DFT results

According to PBEsol at r²SCAN's lattice, a Ti–O defect pair (Ti_Zr–Oᵢ) in baddeleyite (ZrO₂) (defect charge +2, C1 point symmetry) has a mean separation of the defect's oxygen atom from 2 neighbouring oxygen atoms of 1.466 angstrom.